* PbGe2SeTe2 (Immm): HSE06 calculated Eg (direct) 0.762 eV